{"compound": "B1 RbF", "measured": "band gap 10.0 eV (approximate value)", "method": "GW (G0W0@PBEsol)", "computed lowest direct bandgap [eV]": 9.164}
{"compound": "tetragonal ordered HgSe0.5Te0.5", "space_group": "#123", "method": "r2SCAN", "average DOS within approximately ±0.2 eV of the Fermi level [states/eV per atom]": 0.488, "⟨v_F⟩ [10⁵ m/s]": 6.641}
{"compound": "trigonal ordered Cd0.25Hg0.25Zn0.5S", "space_group": "#156", "system": "+1% (10-10) biaxial strain", "method": "SevenNet-l3i5+D3(BJ) (machine-learned potential)", "remark": "without LO-TO splitting", "highest phonon wavenumber at q = 0 (without LO–TO splitting) [cm⁻¹]": 323}
{"compound": "hexagonal ordered In0.5Ga0.5Se", "space_group": "#186", "method": "PBE+D3(BJ)", "mean atomic volume [Å³ per atom]": 26.9}